Computed values

r2SCAN+rVV10 run on α-cristobalite SiO₂(101) surface with 4.9 single silanol groups per nm², band of the Si-O stretch of O bonded to Hf and Si (mixed with the Hf-O stretch of O bonded to Hf and Si; one mode per cell) at the reacting site before the step Hf-O-H* + GaMe3 → Hf-O-GaMe2* + CH4 (earlier: HfCl4 binds at O-H and loses Cl as HCl, then H2O replaces the grafted group's Cl with OH, releasing HCl (three times)), supercell cross-section 1.6 nm² finished: average length of the stretching bonds = 1.608 Å, k∥ (Cartesian, interatomic, along the bond) = 26.6 eV/Å², fraction of the band's vibrational character from the assigned motion = 50 %
G0W0@ωB97X-D3(BJ)//ωB97X-D3(BJ) run on gaseous IrO3, name: iridium trioxide (remark: not checked against measurements) finished: binding energy of occupied level 7 counted down from the HOMO, degenerate levels counted once = 13.7 eV, binding energy of occupied level 8 counted down from the HOMO, degenerate levels counted once = 14.8 eV, binding energy of occupied level 9 counted down from the HOMO, degenerate levels counted once = 15.9 eV, binding energy of occupied level 10 counted down from the HOMO, degenerate levels counted once = 16.2 eV, binding energy of occupied level 11 counted down from the HOMO, degenerate levels counted once = 16.3 eV, binding energy of occupied level 12 counted down from the HOMO, degenerate levels counted once = 16.4 eV
r2SCAN meta-GGA run on bare amorphous Al2O3, one impact of a neutral 15 eV Ar atom, incident along the normal, aimed at a point 0.1 Å from the highest atom, which is O, on a line that passes 0.10 Å from O at the top and 1.49 Å from Al 0.5 Å below the top, slab at 0 K, at the moment of the greatest force on the projectile (remark: not checked against measurements; one trajectory, not a mean; a learned potential made the glass) finished: potential energy relative to the slab at rest and the projectile at infinity = 5.46 eV
rev-vdW-DF2 run on H/Si(100)-(2×1) at 1 ML coverage (one H on each dimerized Si), band of the O-C stretch of CH3 bonded to O (mixed with the C-C stretch of CH2 bonded to C and Si; 3 modes per cell) at the reacting site after the step Si-H* + Si(nPr)(OMe)3 → Si-Si(nPr)(OMe)2* + MeOH, supercell cross-section 1.2 nm² (remark: the product may have lower forms) finished: average length of the stretching bonds = 1.428 Å
DD-r2SCAN run on baddeleyite (ZrO₂), Zr self-interstitial, overall spin moment 0 μB when the defect charge is +4, 1 μB when it is +3 (remark: an unsure charge correction; the host also self-traps holes; such values missed their lab check) finished: PL FWHM (0 K, hole capture, initial charge +3) = 0.53 eV
HSE06 on r2SCAN geometries run on amorphous oxide of In and Ga in the atomic ratio 1:2, Ga atom (bonded to 4 O at 1.79 to 1.92 Å), undefected host, quenched structure no. 7 (remark: such values missed their lab check; a learned potential made the glass) finished: ⁷¹Ga quadrupole coupling C_Q (eQV_zz/h) = 30.9 MHz
r2SCAN on r2SCAN+rVV10 geometries run on SnO₂ in non-crystalline form, one N2 molecule, site of lowest insertion energy in one supercell, nearest atom of the unperturbed glass 1.36 Å from its center, tightest contact N–O 2.38 Å (remark: not checked against measurements; a learned potential made the glass; bonds of the glass change; for the intact gas, which may also react with the glass) finished: E(host + dissolved gas) − E(host) − E(free gas) = 1.88 eV
ωB97X-D3(BJ) run on intermediate of the gas-phase silylation Hf(N(CH3)2)4 + SiH2Cl2 → Hf(N(CH3)2)3(SiHCl2) + HN(CH3)2, spin singlet, having only the reactant's Hf-N and the product's H-N among the reacting bonds finished: r_H–N (bond formed during the reaction) = 1.02 Å, MBO of the H–N bond that forms in the reaction = 0.91
r2SCAN+rVV10 run on α-PbO2-type TiO2 with 1 Y for Ti and 1 V for Ti in 16 formula units, lowest arrangement found, stress-free, space group P1 (remark: not checked against measurements; the α-PbO2-type cell's phonons weren't tested) finished: mean bond distance around Y = 2.200 Å, effective coordination number (ECN) of yttrium = 5.8, mean bond distance around Ti = 1.939 Å, effective coordination number (ECN) of titanium = 5.4, mean bond distance around V = 1.785 Å, effective coordination number (ECN) of vanadium = 4.4
r2SCAN-D4/SMD//B3LYP-D4 run on the aqueous oxidation of the Si-Ge bond of Si(GeH3)3-GeH3 (a cluster model of SiGe) by H2O2 with HCl, 3 further explicit waters, etchant at 1 mol/L, its parts already together, one-step oxidation (remark: this method missed its lab check) finished: Gibbs free energy of association of the separated reactants into the reactant complex at 25 °C = 27.3 kJ/mol, Gibbs energy barrier ΔG‡ from separated reactants, new Si-O and Ge-O bonds, cleaved Si-Ge and O-O bonds and 2 H transfers, 25 °C = 98.7 kJ/mol, Gibbs free energy of the product complex relative to the separated reactants at 25 °C = -376.7 kJ/mol
harmonic transition-state theory on rev-vdW-DF2 run on reaction Ru(Me-amd)(CO)* → Ru(CO)* + Me-amd* on Ru(10-15) precovered with 11.8 O per nm², 1.35 nm² cell, Me-amd: N,N'-dimethylacetamidinate (remark: this method missed its lab check on clean surfaces' barriers; the saddle has no imaginary mode on a rigid slab; the search may have missed a lower arrangement of the layer; DFT didn't follow the whole path) finished: lg(k_fwd/s⁻¹) at 200 °C = -3.7, lg(k_fwd/s⁻¹) at 300 °C = -1.1, lg(k_fwd/s⁻¹) at 400 °C = 0.6
ωB97M-V//ωB97X-D3(BJ) run on gaseous VCl3(NMe2), name: trichloro(dimethylamido)vanadium (remark: not checked against measurements; unsure, as CCSD(T) disagrees; spin-contaminated) finished: vertical ionization energy = 8.83 eV
TASK run on vacancy on an O site with F incorporated, near the interface of Al₂O₃ on GaAs(001) with Ga termination, 0.1 Å into the amorphous Al2O3 from interface 1, the upper cation-terminated (001) face of GaAs against Al2O3 (remark: one site in one model; a metastable level in HSE06; the same calculation in HSE06 missed its lab check) finished: 0/-1 trap level above the GaAs valence band edge = 0.32 eV
DD-r2SCAN run on GaAs, pair made of a Ga-site vacancy and a Zn substitutional on Ga, overall spin moment 1 μB when the defect charge is -1, 0 μB when it is -2 (remark: the same atoms are lower as another defect; the spin is unsure; the pair isn't bound at some charges) finished: generalised configuration coordinate offset ΔQ between the -1 and -2 charge states = 3.31 amu^½ Å, largest single-atom relaxation between charge states -1 and -2 = 0.20 Å
rev-vdW-DF2 run on bare Ir(111) substrate, ordered monolayer of the thiol C12H23F3S (R-SH → RS* + ½ H2, R = 12,12,12-trifluorododecyl), grafting density 3.14 molecules/nm², 1 per simulation cell (remark: not checked against measurements) finished: substrate work function before coating = 5.79 eV
r2SCAN+rVV10 run on a 2-atom Re cluster on Ag(111), lowest heaped or upright form finished: minimum intra-cluster Re-Re bond length = 2.11 Å, closest contact with a surface Ag atom = 2.63 Å, net atomic charge summed over the cluster, Bader method = 0.24 e, Σm_Hirshfeld over the cluster atoms (spin only) = 1.3 Bohr magnetons, adhesion energy relative to the free cluster frozen in its supported geometry (positive = bound) = 2.88 eV
r2SCAN meta-GGA run on sulfur at the Σ5 (210)[001] symmetric tilt grain boundary in fcc gold, one segregated atom for every 0.76 nm² of boundary (remark: not checked against measurements) finished: segregation energy to the free surface, referenced to a substitutional solute in bulk Au, most favourable site on either fracture surface (negative favours segregation) = -2.11 eV
r2SCAN meta-GGA run on hexagonal MoC [P6̄m2], Hf diffusing by the vacancy mechanism, substituting for Mo, as a complex with a vacant Mo site finished: net Bader charge of the Hf atom in the transition state = 1.93 e, Hf magnetic moment at the saddle point = 0 Bohr magnetons, V_rel (saddle point) = 4.8 Å^3, d_min(Hf-C) at the TS = 2.22 Å, d_min(Hf-Mo) at the TS = 2.83 Å
r2SCAN meta-GGA run on F_i defect in amorphous In-Ga-Zn oxide, cation ratio In:Ga:Zn = 2:1:2, site where it relaxes to a fluoride ion in the -1 charge state, F coordinated to two Zn (1.94, 2.15 Å) and one In (2.36 Å), Fermi level at the CBM, referenced to ½F₂ (remark: a learned potential made the glass; not checked against measurements; one site in one model; includes a lasting rearrangement of the glass) finished: E^f (q = -1) = -3.11 eV
HSE06 ΔSCF run on a-Al₂O₃ on a-InGaZnO₄, In atom (bonded to 5 O at 2.11 to 2.47 Å and 1 N at 2.17 Å; bonded to the added N; 0.6 Å into the amorphous Al2O3 from the interface) at an O vacancy with added N (charge +4; spin moment 1 μB; 1.5 Å into the amorphous Al2O3 from the interface) in a stack (remark: atoms' shifts narrowly missed their lab check; one small model of the interface; the mean of any spin-split line; includes a wider rearrangement of the stack; an unsure alignment; atoms move off their sites; the band offset between the layers probably has the wrong sign) finished: core-level shift (CLS) of In 3d from its mean binding energy inside the pristine (defect-free) amorphous InGaZnO₄ = 0.80 eV
transition-state theory on rev-vdW-DF2//r2SCAN+rVV10 run on GaN(0001̄) with adsorbed H, reaction NH2(g) + H* → NH3(g) (abstraction by a radical) at a surface N atom, H coverage of 3/4 monolayer, surface supercell of 1.05 nm² (remark: r2SCAN+rVV10 missed its lab check on barriers) finished: decadic logarithm of the rate per available site in 1/s, from the gas phase over the barrier, at 1 Torr and 700 °C = 4.7, decadic logarithm of the rate per available site in 1/s, from the gas phase over the barrier, at 1 Torr and 900 °C = 4.5, decadic logarithm of the rate per available site in 1/s, from the gas phase over the barrier, at 1 Torr and 1100 °C = 4.5, log10 k_ads→TS (k in s⁻¹) at 700 °C = 11.2, log10 k_ads→TS (k in s⁻¹) at 900 °C = 11.3, log10 k_ads→TS (k in s⁻¹) at 1100 °C = 11.4
rev-vdW-DF2 run on an adatom of Ni on free-standing monolayer arsenene (buckled honeycomb) (remark: such values missed their lab check) finished: acceptor ionization energy (0/-) = 1.83 eV, trap depth Ec − Et (0/-) = -0.27 eV, Fermi-level position of the 0/-1 charge-state transition, with the vacuum level as zero = -3.66 eV
rev-vdW-DF2 run on bare W(110), band of the antisymmetric W-O stretch of O bonded to three W (2 modes per cell) at the reacting site after the step MoO2Cl2 → MoOCl2* + O*, 1.1 nm² cell (remark: not checked against measurements; the product may have lower forms) finished: out-of-plane IR intensity per cell = 0.4 km/mol
DD-RSH-CAM run on zircon-type ZrSiO₄, vanadium substitutional on Zr (remark: less sure for a partly filled d or f shell; the carriers may be the host's own; a charge may not be stable; this method missed its lab check) finished: trap level Et − Ev (2-/3-) = 7.65 eV, trap depth Ec − Et (2-/3-) = 0.34 eV
HISS run on 4H-SiC, pair made of a Cl substitutional on C and antisite C on the Si sublattice, hk configuration, C(h) and Si(k) sites, total magnetic moment 1 μ_B for q = 0 and 0 μ_B for q = -1 (remark: the same atoms are lower as another defect; depends on the cell's size; such barriers missed their lab check, and real ones can be far lower) finished: classical electron trapping barrier from configuration-coordinate potential energy curves, defect charge 0 before capture = 0.01 eV, non-radiative electron-capture barrier by Marcus theory, starting from charge state 0 = 0.02 eV
r2SCAN+rVV10 run on T-phase (P4mm) PbZr₀.₅Ti₀.₅O₃ (001) layer between two grounded Rh (001) contacts, 17 cation planes, PbO-terminated, ordered alloy, fcc Rh strained to the film, single domain (remark: not checked against measurements) finished: minimum principal strain of the electrode matched to the film (tensile positive) = -6.0 %, electrode ε1 (higher principal value, matched to film, tensile +) = -6.0 %
PBEsol on HSE06 geometries run on ZnO, pair made of a S substitutional on O and an Ag substitutional on Zn, charge 0, spin 1/2, about C3v symmetry, nucleus: Zn with 3 O at 1.95 to 1.96 Å and 1 S at 2.27 Å, 3.78 Å from the atom with the most spin, mean of 3 alike finished: ⁶⁷Zn quadrupolar coupling constant CQ = 12.7 MHz, site spin magnetisation (Voronoi-cell integration) = 0.011 electrons
HSE06 on r2SCAN geometries run on amorphous oxide of In and Ga in the atomic ratio 1:1, H atom (of a hydroxyl; nearest O at 0.973 and 1.80 Å; its O has In at 2.11 Å (which has 5 O), In at 2.12 Å (6 O)) at interstitial H (charge +1; as a hydroxyl; nearest metals In at 2.7 Å, In at 2.7 Å, In at 2.8 Å, Ga at 3.0 Å and Ga at 3.4 Å) (remark: such values missed their lab check, which had only other elements; a learned potential made the glass) finished: ²H NMR quadrupolar coupling parameter C_Q = 0.266 MHz, EFG asymmetry parameter η = 0.07
r2SCAN+rVV10 run on MgSiO₃ in non-crystalline form, one Kr atom, most stable site in a single supercell, center 2.61 Å from the nearest unperturbed host atom, shortest guest–host distance d(Kr–Mg) = 2.64 Å, static (remark: a learned potential made the glass; bonds of the glass change) finished: guest harm. vib. freq. (highest, glass fixed) = 160 cm⁻¹, 2nd highest guest harmonic frequency in the frozen-host approximation = 120 cm⁻¹, 3rd highest harmonic frequency from the guest-only partial Hessian = 100 cm⁻¹
r2SCAN on HSE06 geometries run on HfSiO4 [I41/amd], N on O's site next to Ti on Hf's site, charge 0, spin 1/2, about Cs symmetry, nucleus: O with 1 Si at 1.63 Å and 2 Hf at 2.11 to 2.28 Å, 2.86 Å from the atom with the most spin, mean of 2 alike (remark: the sign means little, as η is near 1) finished: ¹⁷O quadrupole coupling constant = 2.53 MHz
HSE06 on r2SCAN geometries run on amorphous In-Zn oxide (In:Zn = 1:1), O atom (bonded to 4 In; 3.13 Å from the defect) at an O vacancy (charge 0; the missing O was bonded to 4 In; nearest metals In at 1.4 Å, In at 2.0 Å, In at 2.4 Å, In at 2.5 Å and Zn at 3.3 Å) (remark: such values missed their lab check; a learned potential made the glass) finished: ¹⁷O quadrupolar coupling constant C_Q = -1.09 MHz
r2SCAN meta-GGA run on AlN, pair made of an Al-site vacancy and a C substitutional on N, total magnetic moment 0 μB for q = -2 and 1 μB for q = -3, metastable configuration at q = -2 (remark: the pair isn't bound at some charges; such values missed their lab check) finished: relaxation energy in charge state -2, from the equilibrium geometry of charge state -3 = 0.52 eV, Huang–Rhys factor in charge state -2, starting from the geometry of charge state -3 = 9.2, effective vibrational energy ħΩ of the charge -2 state along the -2/-3 configuration coordinate = 44 meV, relaxation energy in charge state -3, from the equilibrium geometry of charge state -2 = 0.55 eV, Huang–Rhys factor in charge state -3, starting from the geometry of charge state -2 = 9.6, effective vibrational energy ħΩ of the charge -3 state along the -2/-3 configuration coordinate = 45 meV